Simulation summary

Formula	Symmetry	System	Method	Remark	Conduction band minimum below the vacuum level [eV]	experiment
SnPtO<sub>4</sub>	-	Ge substitutional on Sn (GeSn) in a sheet, dopant: Ge, 16.7%	r2SCAN	-	5.25	-
RuTl$_{2}$Cl$_{2}$Br$_{4}$	C2/m	(001)-oriented surface, 11.6 Å slab	r2SCAN	-	5.72	-
Cu<sub>2</sub>ZnSiS<sub>3</sub>Te	Cm, #8	(010) facet, film 11.3 angstroms in thickness	r2SCAN	-	3.87	-
copper germanium sulfide (Cu<sub>2</sub>GeS<sub>3</sub>)	Imm2, #44	(100) facet, film 9.4 angstroms in thickness	r2SCAN	-	4.89	-
Ge<sub>5</sub>Si	P-62m, #189	(10-11) facet, hydrogen-terminated film, 8.8 Å thick	SCAN	-	3.27	-
HfZrS4	C2/c	sheet, 2 layers	r2SCAN+D3(BJ)+SOC	-	5.22	-
potassium uranate (K<sub>2</sub>UO<sub>4</sub>)	I4/mmm, #139	(001) facet, film 13.2 angstroms in thickness	PBEsol	-	2.01	-
Sr2FeAuO6	R-3	(11-20) surface, 5.6 Å film	r2SCAN	not the ground state	5.09	-
InGa<sub>2</sub>AlO<sub>6</sub>	C2/c, #15	(100) facet, film 9.3 angstroms in thickness	HSE06	-	4.00	-
HfSn<sub>4</sub>S<sub>9</sub>Se	Cm, #8	freestanding sheet, layer count 1	LDA	-	5.79	-
Rb<sub>2</sub>CdZn<sub>2</sub>S<sub>4</sub>	C2/m, #12	(010) facet, film 7.7 angstroms in thickness	r2SCAN+D4	-	2.87	-
Ge2Si3	C2/c	(110) surface, 9.3 Å film, hydrogen-capped	PBEsol	-	3.49	-
FrGaP	Immm, #71	(100) facet, film 3.9 angstroms in thickness	r2SCAN	-	1.89	-
VS2	Cmce	sheet, 1 layer	mBEEF	-	5.82	-
AlSiCN	P3m1, #156	(11-20) facet, film 6.2 angstroms in thickness	WC	-	3.10	-
Mg<sub>3</sub>SeTe<sub>2</sub>	Cc, #9	(010) facet, film 6.7 angstroms in thickness	PBEsol	-	3.37	-
aluminum oxide (Al<sub>2</sub>O<sub>3</sub>)	P2<sub>1</sub>/c, #14	(010) facet, film 6.0 angstroms in thickness	r2SCAN	-	3.34	Al2O3 (phase not stated): electron affinity = 1.92 eV
RbCl<sub>3</sub>	P-1, #2	(100) facet, film 11.0 angstroms in thickness	HSE12s	-	4.24	-
Cd<sub>2</sub>ZnTe<sub>3</sub>	Cc, #9	(010) facet, film 13.5 angstroms in thickness	r2SCAN+D3(BJ)-ATM	-	3.76	-
germanium phosphide (GeP)	R-3m, #166	freestanding sheet, thickness of 2 layers	r2SCAN+D3(BJ)	-	4.63	-
ZnPbF<sub>6</sub>	R-3, #148	(10-10) facet, film 7.6 angstroms in thickness	vdW-DF3-opt2	-	8.08	-
PbSnSe2	Cmmm	(001) surface, 15.1 Å film	HISS	-	3.62	-
SrAgBi	F-43m, #216	(110) facet, film 5.0 angstroms in thickness	r2SCAN	-	2.79	-
TiSn<sub>2</sub>S<sub>6</sub>	-	freestanding sheet	HSE06	-	5.97	-